Simulation summary

Q: What does HISS give for K6H4ClF (No. 12)?
A: The theoretical band gap E_g is 5.13 eV.